crystal & system & method & remark & result \\
\hline
Ir(CH$_2$CHCH$_2$)(CO)$_3$* + O* -> Ir(CH$_2$CCH$_2$)(CO)$_3$* + OH* on Ir (211) & - & r2SCAN+rVV10//rev-vdW-DF2 & this method puts whole depositions too far uphill & ΔE$_{rxn}$ (species adsorbed separately) -0.88 eV \\
methylated amorphous SiO2 (a model of SiOCH), with 2.8 Si-CH3 and 1.4 OH per nm² & reaction Ru(C6H6)(chd) → Ru(C6H6)* + chd (with further changes of bonds; Ru(C6H6)(chd) = (benzene)(1,3-cyclohexadiene)ruthenium), 1.45 nm² cell & r2SCAN+rVV10 & not checked against measurements; one patch of a glass that a learned potential made; other bonds change too; the slab may have a lower form & reaction energy between isolated reactants and isolated products 1.40 eV \\
*SiHN(C(CH$_3$)(NCH$_3$))(CH$_3$) → *Me-amd + *SiH on RuSi(110) (CsCl type, Ru/Si-term.) & Me-amd: N,N'-dimethylacetamidinate & RPBE//rev-vdW-DF2 & not checked against measurements & ΔE$_{rxn}$ (species adsorbed separately) 0.45 eV \\
bond scission of adsorbed SiHBr that gives SiH* and Br* on tungsten (110) & - & optB88-vdW//rev-vdW-DF2 & not checked against measurements & ΔE$_{rxn}$ (species adsorbed separately) -1.02 eV \\
otherwise H-covered Si(001)-2×1 with rebonded SB steps & reaction Ge2H6(g) → GeH3* + GeH3* (dissociative adsorption; GeH3 goes to the Ge atom and GeH3 to the Si atom) at two neighbouring rebonded atoms at a step's foot (bare Si and bare Ge), 4.73 nm² cell & rev-vdW-DF2//r2SCAN+rVV10 & not checked against measurements; other bonds change too; the product isn't quite the equation's & reaction energy ΔE, separated reactants → product -1.28 eV \\
H$_2$* + Cl* → HCl* + H* on an Si-terminated NiSi$_2$(111) slab & - & rev-vdW-DF2 & not checked against measurements & ΔE$_{rxn}$ (species adsorbed separately) 0.87 eV \\
the reaction BCl2* → BCl* + Cl* on Co(0001) & - & rev-vdW-DF2 & not checked against measurements & ΔE$_{rxn}$ (species adsorbed separately) -0.94 eV \\
non-crystalline Al$_2$O$_3$ with 7.2 surface OH groups per square nanometer & reaction AcOH → OAc* + H* (by O-H scission; AcOH = acetic acid), 1.11 nm² cell & ωB97M-V//r2SCAN+rVV10 & not checked against measurements; one patch of a glass that a learned potential made; the slab has a lower form & E(adsorbed products) − E(separated reactants), with the surface annealed -1.49 eV \\
non-crystalline Ta$_2$O$_5$ with 4.7 surface OH groups per square nanometer & reaction O-H* + MoO2Br2 → O-MoO2Br* + HBr, 1.27 nm² cell & r2SCAN+rVV10 & not checked against measurements; one patch of a glass that a learned potential made; the product isn't quite the equation's; the slab has a lower form & reaction energy before product desorption, relative to the separated reactants -1.16 eV; reaction energy between isolated reactants and isolated products -0.88 eV \\
bare NiAl(110) slab & reaction H2 → H* + H*, 0.92 nm² cell & rev-vdW-DF2//r2SCAN+rVV10 & not checked against measurements & E(adsorbed products) − E(separated reactants), with the surface annealed -0.57 eV \\
SiH$_3$SiH$_2$SiH$_2$(ads) → SiH$_3$SiH$_2$(ads) + SiH$_2$(ads) on Si-terminated t-MoSi$_2$(112) & - & optB88-vdW//rev-vdW-DF2 & not checked against measurements & ΔE$_{rxn}$ (species adsorbed separately) -0.43 eV \\
cleavage of iodine from surface-bound NbI$_2$, with NbI and I both staying adsorbed, on NbSi$_2$(10-12) terminated by silicon & - & r2SCAN+rVV10//rev-vdW-DF2 & this method puts whole depositions too far uphill; the surface itself rearranges & ΔE$_{rxn}$ (species adsorbed separately) 0.03 eV \\
bond scission of adsorbed CH$_3$CH$_2$CHC that gives CH$_3$CHCHC* and H* on nickel (111) & - & r2SCAN+rVV10//rev-vdW-DF2 & not checked against measurements & ΔE$_{rxn}$ (species adsorbed separately) 0.18 eV \\
the reaction AlH2Cl* → AlHCl* + H* on Al-terminated θ-CuAl2(001) & - & optB88-vdW//rev-vdW-DF2 & this method puts whole depositions too far uphill & ΔE$_{rxn}$ (species adsorbed separately) 0.03 eV \\
Mo(110) with 3.6 F per nm² on its terrace & etch step *MoOF2 + *F → MoOF3(g) (the Mo is an adatom, and takes F from the terrace), 1.12 nm² cell & r2SCAN+rVV10 & not checked against measurements; the open-shell product is less sure & reaction energy with the separated products as the final state 4.76 eV; ΔE$_{des}$ of the volatile product from its most stable adsorbed configuration located 4.54 eV \\
amorphous HfO2 with 6.7 OH per nm² & reaction O-H* + HfCp(NMe2)3 → O-Hf(C5H5)(NMe2)2* + HNMe2 (HfCp(NMe2)3 = (cyclopentadienyl)tris(dimethylamido)hafnium) at a full inhibitor layer of acetylacetone (enol) (bound by Hacac + OH* → C5H7O2* + H2O; 3.3 per nm²), less one molecule per cell,, 1.19 nm² cell & r2SCAN+rVV10 & not checked against measurements; a surface atom is drawn up, over an unknown barrier; one patch of a glass that a learned potential made & reaction energy before product desorption, relative to the separated reactants 0.12 eV; reaction energy between isolated reactants and isolated products -0.24 eV \\
clean (100) surface of NiO & etch step Br2(g) → 2 Br (each on 1 Ni) (Br2 breaking its Br-Br bond), 1.38 nm² cell & rev-vdW-DF2//r2SCAN+rVV10 & not checked against measurements; a structure isn't fully relaxed; its electronic state is in doubt; no Hubbard U & ΔE$_{rxn}$ (separated reactants → product) -1.88 eV \\
conversion of IrH(PF$_3$)$_4$* + H* into Ir(PF$_3$)$_4$* + H$_2$* on the Si-terminated IrSi(011) slab (bulk cell with b < a < c) & - & optB88-vdW//rev-vdW-DF2 & this method puts whole depositions too far uphill & ΔE$_{rxn}$ (species adsorbed separately) 0.20 eV \\
the reaction CHC(C)C* → CHCC* + C* on Ru(10-15) & - & RPBE//rev-vdW-DF2 & not checked against measurements & ΔE$_{rxn}$ (species adsorbed separately) -1.20 eV \\
hydroxylated monoclinic ZrO$_2$(-111), with 4.5 bridging OH per nm² & etch step *Zr + *OH + HCl(g) → *Zr-Cl + H2O(g) (HCl turning OH into H2O), 1.33 nm² cell & HSE06-D3(BJ)//r2SCAN+rVV10 & not checked against measurements & ΔE (separated reactants → separated products) -0.69 eV; reaction energy from the separated reactants to the separated products, at the best site found -0.79 eV; reaction energy before product desorption, relative to the separated reactants -1.90 eV; energy of the desorbed gaseous product relative to its adsorbed state 1.21 eV \\
bond-breaking step that turns adsorbed TiH(NH$_2$)Cl into adsorbed TiH(NH$_2$) plus chlorine adatom on N/Ti-terminated TiN(100) & - & rev-vdW-DF2 & this method puts whole depositions too far uphill & ΔE$_{rxn}$ (species adsorbed separately) 1.11 eV \\
the reaction NiCl2* + SiCl3* → NiCl* + SiCl4* on Ni-terminated δ-Ni2Si(100) (axes b < a < c) & - & RPBE//rev-vdW-DF2 & this method puts whole depositions too far uphill & ΔE$_{rxn}$ (species adsorbed separately) 0.90 eV \\
clean Ge(100)-p(2×2) surface with buckled dimers & etch step Br2(g) → 2 Br (each on 1 Ge) (Br2 breaking its Br-Br bond), 1.28 nm² cell & r2SCAN+rVV10 & not checked against measurements & ΔE (separated reactants → product) -3.85 eV \\
reaction Al(C2H5)(Cp)* → Al(C2H5)* + (Cp)* on Al/Rh-terminated RhAl(110) & - & optB88-vdW//rev-vdW-DF2 & this method puts whole depositions too far uphill & ΔE$_{rxn}$ (species adsorbed separately) -0.03 eV \\
non-crystalline TiO$_2$ with 4.1 surface OH groups per square nanometer & reaction Ru(chd)(CO)3 → Ru(chd)(CO)2* + CO (Ru(chd)(CO)3 = tricarbonyl(1,3-cyclohexadiene)ruthenium), 1.46 nm² cell & r2SCAN+rVV10 & not checked against measurements; one patch of a glass that a learned potential made & reaction energy before product desorption, relative to the separated reactants 0.31 eV; reaction energy between isolated reactants and isolated products 0.55 eV; energy cost of desorbing the volatile by-product 0.24 eV \\
bond scission of adsorbed CHF$_2$ that gives CF$_2$* and H* on rhodium (111) & - & rev-vdW-DF2 & not checked against measurements & ΔE$_{rxn}$ (species adsorbed separately) -0.39 eV \\
Si(111):H with one H per top Si & etch step (*Si)Si(OH)3 + OH(g) → *Si• + Si(OH)4(g) (OH• breaking the last Si-Si back bond; once the site has reacted with 2 H2O), 1.15 nm² cell & RPBE//r2SCAN+rVV10 & not checked against measurements; its electronic state is in doubt & reaction energy before product desorption, relative to the separated reactants -3.84 eV; energy of the desorbed gaseous product relative to its adsorbed state -0.27 eV \\
the reaction PH* → H* + P* on Co/Si-terminated CoSi(100) & - & optB88-vdW//rev-vdW-DF2 & not checked against measurements & ΔE$_{rxn}$ (species adsorbed separately) -0.09 eV \\
surface step COH* ⟶ OH* + C* on the silicon-terminated (112) facet of tetragonal WSi$_2$ & - & r2SCAN+rVV10//rev-vdW-DF2 & not checked against measurements; the surface itself rearranges & ΔE$_{rxn}$ (species adsorbed separately) -1.24 eV \\
borosilicate glass with a 4:15 molar ratio of boron to silicon (model composition Si$_{30}$B$_8$O$_{72}$) & reaction Si-O + HF → Si-F + H-O of one molecule with one Si-O bond, at one 1.62 Å bond picked for a low transition state, with the attacked Si bonded to 4 O, and the leaving O to 2 Si at an angle of 130° to the bond & r2SCAN on r2SCAN+rVV10 geometries & the same calculation in r2SCAN+rVV10 missed its lab check on reaction energies; the glass is a bond-switching model; the attacked bond doesn't fully break & E(product) − E(empty glass) − E(free molecule) 0.28 eV \\
reaction TaCp(NH)(CO)* → TaCp(CO)* + NH* on N-terminated ε-TaN(10-11) & - & r2SCAN+rVV10//rev-vdW-DF2 & this method puts whole depositions too far uphill & ΔE$_{rxn}$ (species adsorbed separately) -0.59 eV \\
Al–CH$_3$CH(CH$_2$)CH$_3$ bond cleavage in Al(CH$_3$CH(CH$_2$)CH$_3$)(Cp)* to give Al(Cp)* and CH$_3$CH(CH$_2$)CH$_3$* on the Al/Sc-terminated (111) surface of Al$_3$Sc & - & RPBE//rev-vdW-DF2 & this method puts whole depositions too far uphill & ΔE$_{rxn}$ (species adsorbed separately) -0.31 eV \\